Calculated properties

According to r²SCAN+D3(BJ), YOI (yttrium oxyiodide) (R-3m) (+1.2% biaxial strain in the (0001) plane) has a perpendicular strain ε_⊥ along the (0001) normal of -0.619 %.
At the r2SCAN level, AlLaC (Cmcm) shows a mean atomic volume of 18.9 A^3/atom.
At the PET-OMat-S (machine-learned potential) level, ScIn3S6 (R-3) (-1% biaxial strain in the (10-10) plane) shows an elastic strain energy of 1.474 meV per atom and an average in-plane stress (σ_xx + σ_yy)/2 (tensile > 0) of -1.053 GPa.
According to rVV10, ordered Zr0.2Ti0.8Se2 (P-3m1) (on the lattice of ZrTi4S10) has a B_0 of 79 GPa.
According to HSE06, VYSrBaO6 (I-4) (on the lattice of BaSrYTaO6) has an avg. NN distance r_NN of 2.127 Å and an average nearest-neighbor distance at the 6-coordinate V site of 1.910 Å.
At the GW (G₀W₀@r²SCAN) level, MnTlAgTe2 (F222) (at 0.5 GPa) shows a calculated band-gap energy of 1.40 eV.
At the SevenNet-0 (machine-learned potential) level, Gd2Pd6In (P-3m1) (remark: without LO-TO splitting) shows a maximum zone-center phonon frequency (no LO-TO splitting) of 204 cm⁻¹.
According to PET-OMat-S (machine-learned potential), BiYTe (P4/nmm) (remark: without LO-TO splitting) has a maximum zone-center phonon frequency (no LO-TO splitting) of 143 cm⁻¹.